First-principles data

When an O atom (neighbours Zn at 1.96 Å (which has 5 O), In at 2.06 Å (4 O), In at 2.10 Å (6 O); 3.04 Å from the defect) at an O vacancy holding one H (charge 0; as H on metal; the missing O was bonded to 2 In and 1 Ga; nearest metals Zn at 1.7 Å, Ga at 1.9 Å, In at 2.4 Å, In at 2.5 Å and In at 3.8 Å) in In-Ga-Zn oxide (amorphous, 1:2:1 metal atomic ratio) is calculated with DFT (r2SCAN) (remark: not checked against measurements; a learned potential made the glass; it may ionize in a larger cell; this form is never the stable one in HSE06), the isotropic ¹⁷O hyperfine coupling is -13.0 MHz, the principal ¹⁷O hyperfine value (smallest in size) is -7.1 MHz, the principal ¹⁷O hyperfine value (middle in size) is -7.2 MHz and the principal ¹⁷O hyperfine value (largest in size) is -24.5 MHz.
We ran transition-state theory on rev-vdW-DF2//r2SCAN+rVV10 on the reaction pyridine → C5H4N* + H* (by C-H scission) on Cu2O(100) with 5.6 bridging OH per nm² (a model of copper's native oxide) (1.43 nm² cell, gas at 10 Pa) (remark: this method missed its lab check on sticking probabilities; a by-product's leaving isn't counted; the product can fall back, so it assumes a further step that takes 1 s) and found that its log10 of the net rate per site in s⁻¹, ignoring competing reactions (150 °C) is -10.3, its log10 of the net rate per site in s⁻¹, ignoring competing reactions (250 °C) is -9.6, its log10 of the net rate per site in s⁻¹, ignoring competing reactions (350 °C) is -9.9 and its log10 of the net rate per site in s⁻¹, ignoring competing reactions (450 °C) is -10.2.
We ran rev-vdW-DF2//r2SCAN+rVV10 on tricarbonyl(cycloheptatriene)molybdenum adsorbed on a full inhibitor layer of acetylacetone (enol) (bound by Hacac → C5H7O2* + ½ H2; 3.3 per nm²), less one molecule per cell, on bare Mo(110) (1.54 nm² cell) (remark: not checked against measurements) and found that its molecular adsorption energy (negative if bound) is -1.21 eV.
We ran r2SCAN + dilute-defect thermodynamics with r2SCAN vibrations on Al on Os's site in OsAl (space group Pm-3m) (remark: not checked against measurements; uses lower magnetic states in which it wasn't relaxed) and found that its log10 of the equilibrium concentration per lattice site at 400 °C (stoichiometric crystal) is -6.5, its log10 of the equilibrium concentration per lattice site at 400 °C (0.2 at.% excess Al) is -2.7 and its log10 of the equilibrium concentration per lattice site at 400 °C (0.2 at.% excess Os) is -10.2.
We ran hybrid DFT (HSE06) on a Ru-for-Hf substitution in monoclinic HfO₂ (space group P2₁/c) (charge-state-specific ground-state geometry) (remark: the supercell may bias an open shell's anisotropy; not checked against measurements) and found that its lowest principal value of the elastic dipole (positive if it expands the crystal) (charge 0) is -10.6 eV, its middle principal value of the elastic dipole (positive if it expands the crystal) (charge 0) is -2.7 eV and its highest principal value of the elastic dipole (positive if it expands the crystal) (charge 0) is 1.0 eV.
When tetragonal Hf₂Si (space group I4/mcm) is calculated with DFT-PBEsol (remark: not checked against measurements), the electron-phonon coupling constant λ is 0.239, the transport electron-phonon coupling constant λ_tr (along a) is 0.233, the transport electron-phonon coupling constant λ_tr (along c) is 0.276 and the logarithmic average phonon energy ω_log is 16.2 meV.
When SiGe (space group F-43m) doped with 3.7×10²⁰ cm⁻³ B occupying 1.56% of the Si sublattice (non-SOC calculation, ordered alloy host at its undoped r2SCAN lattice constants, periodic neutral impurity array) is calculated with TASK on r2SCAN geometries (remark: the same calculation in HSE06 missed its lab check), the calculated change in the band gap on doping (between the host-like band edges) is -0.014 eV.
We ran rev-vdW-DF2 on SiH adsorbed on the Si-terminated (10-11) surface of hexagonal MoSi₂ and found that its shortest bond from adsorbate Si to surface Si is 2.44 Å, its shortest bond from adsorbate Si to surface Mo is 2.59 Å and its Si-H bond length within the adsorbate is 1.50 Å.
We ran r2SCAN+rVV10 on an F atom (in FN; bonded to N) of reacted NF3 (split into FN (on Cu) and 2 × F (on Cu)) on clean Cu(111) (coverage = 1.14/nm2) (remark: other products may be lower) and found that its bond length F-N is 1.41 Å and its height above the adsorbate-free surface's top heavy atom is 2.6 Å.
We ran HSE06 ΔSCF on r2SCAN+rVV10 geometries on a Zn atom (bonded to 4 O) of gaseous bis(acetylacetonato)zinc (Zn(acac)2) (isolated molecule) (remark: its lab check passed, but lacked some of these elements) and found that its core-level Zn 2p3/2 binding-energy shift (relative to Zn bonded to 2 C in gaseous ZnMe2) is -1.54 eV.
We ran transition-state theory on HSE06-D3(BJ)//r2SCAN+rVV10 with a ωB97M-V cluster correction on the reaction SnCl4(g) + H* → SnCl3* + HCl(g) (exchange with a surface group; the two bonds swap partners) at a surface Si atom at a step's edge on Si(001)-(2×1)-H surface with SB steps (unrebonded) (4.73 nm² surface cell) (remark: not checked against measurements) and found that its log10 of the rate of crossing the barrier in s⁻¹ (from the gas at 1 Torr, per free site, 400 °C) is -9.2, its log10 of the rate of crossing the barrier in s⁻¹ (from the gas at 1 Torr, per free site, 600 °C) is -6.5, its log10 of the rate of crossing the barrier in s⁻¹ (from the gas at 1 Torr, per free site, 800 °C) is -4.8, its log10 of the rate of crossing the barrier in s⁻¹ (from the gas at 1 Torr, per free site, 1000 °C) is -3.6, its log10 of the rate constant of crossing the barrier in s⁻¹ (from the adsorbed state, 400 °C) is -1.3 and its log10 of the rate constant of crossing the barrier in s⁻¹ (from the adsorbed state, 600 °C) is 2.1.
We ran r2SCAN+rVV10 with HSE06 band edges on a Na-for-As substitution in alpha-As₂Te₃ (Wyckoff position 4i, 3-fold coordinated by Te, average bond length 2.66 Å) (remark: a lower state may be missing; a further charge may be stable; this method missed its lab check) and found that its highest stable charge is 0.00 e and its lowest stable charge is -2 e.
When one additional Cl atom incorporated in an amorphous Ti₄₂Si₈N₅₀ matrix (ensemble average over cells, strongest binding site half occupied when equilibrated with ideal Cl₂ gas) is calculated with PBEsol on rescaled r2SCAN geometries (remark: not checked against measurements; a most stable site has a host atom moved to another place, and a lower one may have been missed; the glass itself settled at a site, which makes this unsure; a site's energy may be too low, if the glass itself settled; a learned potential made the glass), the log10 of the gas pressure in bar (25 °C) is -54.8, the log10 of the gas pressure in bar (100 °C) is -42.0 and the log10 of the gas pressure in bar (400 °C) is -19.3.
When a 180° ferroelectric domain wall lying in the (21-30) plane of wurtzite AlN (IDB* inversion domain boundary, kinks every 2½ unit cells, wall step by motion of these kinks, biaxial strain of +2% normal to the c axis) is calculated with r2SCAN+rVV10 (remark: not checked against measurements), the wall energy is 263.5 mJ/m², the barrier for the whole wall to move one step is 162.5 mJ/m², the field that removes the barrier for the whole wall to move at 0 K is 23 MV/cm and the change in polarization across the wall is 251.0 μC/cm².
When a lone Au adatom at an A-type step edge on the Au(111) surface is calculated with transition-state theory on r2SCAN+rVV10 (remark: this method missed its lab check on barriers), the rate per path of hopping on the terrace (25 °C) is 6.8e+09 s⁻¹ and the rate per path of hopping on the terrace (100 °C) is 1.9e+10 s⁻¹.
When a Zn atom (neighbours O at 1.99, 2.08, 2.13 and 2.23 Å; H at 1.74 Å; nearest metal In at 3.02 Å; 1.74 Å from the defect) at an O vacancy holding one H (charge 0; as H on metal; the missing O was bonded to 1 In and 3 Zn; nearest metals Zn at 1.7 Å, In at 1.9 Å, Zn at 2.1 Å, Zn at 2.6 Å and Zn at 3.5 Å) in In-Ga-Zn oxide (amorphous, 1:1:2 metal atomic ratio) is calculated with DFT (r2SCAN) (remark: a learned potential made the glass; it may ionize in a larger cell; this form is never the stable one in HSE06), the net s spin on the atom (in its PAW sphere) is 0.015 electrons, the net p spin on the atom (in its PAW sphere) is 0.012 electrons and the net d spin on the atom (in its PAW sphere) is 0.005 electrons.
When monoclinic Hf₀.₅Zr₀.₅O₂ (P21/c) alloyed with Ce at 6.25% of the metal sites (epitaxial constraint: polar phase (111), biaxial strain +2%, orientation of lowest energy for this phase, 1 SQS, Hf₁₅Zr₁₅Ce₂O₆₄) is calculated with DFT (LDA) (remark: not checked against measurements), the shortest edge of the pseudocubic cell is 4.935 Å, the middle edge of the pseudocubic cell is 5.077 Å and the longest edge of the pseudocubic cell is 5.303 Å.
When gaseous [LiI]2 (name: lithium iodide dimer) is calculated with ωB97M-V//ωB97X-D3(BJ), the change in the cation's energy on relaxing from the neutral's geometry (the cation is rearranged) is -0.91 eV and the change in the anion's energy on relaxing from the neutral's geometry (the anion is rearranged) is -0.13 eV.
We ran r2SCAN on HSE06 geometries on a C-site vacancy neighboring a Mg-for-Si substitution in 4H-SiC (4H polytype, charge +1, spin 1/2, on the hexagonal site of Si and the quasi-cubic site of C, about C1 symmetry, nucleus: Si with 4 C at 1.86 to 1.89 Å, 1.86 Å from the atom with the most spin) (remark: the isotropic part lacks core polarization) and found that its isotropic ²⁹Si hyperfine coupling a is 24.2 MHz and its axial ²⁹Si hyperfine coupling b (A∥ = a + 2b) is -0.37 MHz.
We ran DFT (r2SCAN) on Si substituting for Mo at the coincidence interface of tetragonal MoSi2(110) with TiN(001) (substituting on the most compressed Mo site, one antisite atom per 1.06 nm², matched at 6:12 surface cells, rotated by 1.7°, TiN strained by 2.7% and -3.8%) (remark: not checked against measurements; an idealized interface, with no sites tried inside the TiN) and found that its segregation energy from a substitutional site in bulk MoSi2 (negative if bound) is -1.48 eV.
We ran ωB97M-V//ωB97X-D3(BJ) on H⁻ formation from gas-phase MnH by electron attachment with loss of atomic Mn (remark: not checked against measurements; a ground state's spin is unsure) and found that its thermochemical threshold energy at 0 K is 0.68 eV.
We ran r2SCAN+rVV10 on the reaction N-SiH2I* + N → N-SiHI* + NH (hydrogen abstraction by a radical; following N-H* + SiH2I2 → N-SiH2I* + HI; the grafted Si is bonded to one NH of the surface) on (0001) face of β-Si₃N₄ bearing 6.0 NH₂ and 6.0 NH per 100 Å² (1.50 nm² supercell) (remark: charges from the smooth valence density) and found that its Bader charge of the reacting Si atom at the transition state is 2.24 e, its Bader charge of the reacting H atom at the transition state is -0.12 e and its Bader charge of the reacting N atom at the transition state is -0.23 e.
When Al(CH₃)₂Cl* on Al-terminated RuAl(100) is calculated with detailed balance with unit sticking on r2SCAN+rVV10//rev-vdW-DF2 (remark: the same calculation in rev-vdW-DF2 missed its lab check on binding energies), the log10 of the desorption rate constant in s⁻¹ (200 °C) is -1.5, the log10 of the desorption rate constant in s⁻¹ (300 °C) is 2.0 and the log10 of the desorption rate constant in s⁻¹ (400 °C) is 4.4.
When Mo_W defect in a free-standing 2H-WSe₂ monolayer is calculated with rev-vdW-DF2 (remark: not checked against measurements), the formation energy when neutral (from bcc Mo and bcc W) is -0.38 eV.
When the reaction O-H* + Ru(tmm)(CO)3 → O-Ru(CO)3(tmm·H)* (Ru(tmm)(CO)3 = tricarbonyl(trimethylenemethane)ruthenium) at a full inhibitor layer of ethanol (bound by EtOH + OH* → C2H5O* + H2O; 5.4 per nm²) on a-Al₂O₃ with an OH site density of 7.2 sites/nm² (10 Pa gas pressure, 1.11 nm² cell) is calculated with transition-state theory on r2SCAN+rVV10 (remark: not checked against measurements; from a constrained structure, not a true saddle; one patch of a glass that a learned potential made; the slab has a lower form; with estimated vibrations), the log10 of the prefactor of the reaction from the adsorbed state in s⁻¹ (250 °C) is 12.0 and the log10 of the rate constant of the reaction from the adsorbed state in s⁻¹ (250 °C) is -30.5.
When the aqueous reaction HCl + [Si(OH)3(OIn(OH)3)]⁻ → Si(OH)4 + [InCl(OH)3]⁻ (undissociated species, c = 1 mol/L, pure H2O as implicit solvent only) is calculated with ωB97M-V/SMD//B3LYP-D4 (remark: checked against only a few measurements), the Gibbs energy of reaction at 25 °C is -76.3 kJ/mol and the electronic energy of reaction is -66.7 kJ/mol.
When gaseous P(OEt)2 (name: diethoxophosphorus) is calculated with r2SCAN-D4//ωB97X-D3(BJ) (remark: not checked against measurements), the vertical ionization energy is 7.43 eV, the adiabatic ionization energy is 6.31 eV, the vertical electron affinity is 0.17 eV, the adiabatic electron affinity is 0.47 eV and the anion vertical detachment energy is 0.72 eV.
When SiCl₄ on amorphous SiO₂ (4.1 F per nm²) (non-dissociative adsorption, θ = 0.69 nm⁻²) is calculated with RPA+rSE@PBEsol//r2SCAN+rVV10 (remark: not checked against measurements; one small patch, and a learned potential made the glass; the surface is metastable, as it has a lower form), the adsorption energy (negative if bound) is -0.45 eV.
When the aqueous cleavage of the Hf-N bond of Hf(NH2)3-NHHf(NH2)3 (a cluster model of a nitrogen-rich nitride of Hf) by H3PO4 (1 M etchant, 3 more waters treated explicitly, bond from the metal to the incoming group forms first) is calculated with ωB97M-V/SMD//B3LYP-D4 (remark: this method missed its lab check; includes the metal's uptake of water; the metal may hold too few waters; forms with a further bridge, which can be much lower, were left out), the Gibbs energy of the reactant complex relative to the separated reactants (25 °C) is -446.7 kJ/mol, the Gibbs energy of the first transition state relative to the separated reactants (Hf-O forms, 25 °C) is -441.8 kJ/mol, the Gibbs energy of the first intermediate relative to the separated reactants (with the bond whole and a new group other than water on the metal, 25 °C) is -562.1 kJ/mol, the Gibbs energy of the second transition state relative to the separated reactants (H transfer, 25 °C) is -515.8 kJ/mol, the Gibbs energy of the second intermediate relative to the separated reactants (with the bond whole and a new group other than water on the metal, 25 °C) is -554.1 kJ/mol and the Gibbs energy of the third transition state relative to the separated reactants (Hf-O forms, 25 °C) is -539.4 kJ/mol.
When an O atom (neighbours Ga at 1.88 Å (which has 4 O), Zn at 1.99 Å (4 O), Zn at 2.00 Å (4 O), Zn at 2.05 Å (4 O); 2.63 Å from the defect) at interstitial H (charge 0; as H on metal; nearest metals Zn at 1.7 Å, In at 2.2 Å, Ga at 2.7 Å, Ga at 3.1 Å and Ga at 3.2 Å) in amorphous InGaZnO4 is calculated with LAK on r2SCAN geometries (remark: a learned potential made the glass; the structure isn't a minimum in HSE06; this form is never the stable one in HSE06), the isotropic ¹⁷O hyperfine coupling is -18.1 MHz, the principal ¹⁷O hyperfine value (smallest in size) is -5.7 MHz, the principal ¹⁷O hyperfine value (middle in size) is -5.9 MHz and the principal ¹⁷O hyperfine value (largest in size) is -42.8 MHz.
When H at an interstitial site in amorphous In-Ga-Zn oxide (In:Ga:Zn = 4:2:3 at. ratio) (N = 168 atoms, sample 2) is calculated with hybrid DFT (HSE06) (remark: a learned potential made the glass; not checked against measurements; the RPA puts such levels lower in energy), the transition level below conduction band (+1/-1, between each charge's most stable site, counting only the hydride at -1) is -0.95 eV and the transition level below conduction band (+1/-1, between each charge's most stable site) is -0.85 eV.
We ran PBE0-D3(BJ)//ωB97X-D3(BJ) on dissociative electron attachment to gas-phase PH₂ yielding H⁻ and PH (remark: not checked against measurements) and found that its thermochemical threshold energy at 0 K is 2.61 eV.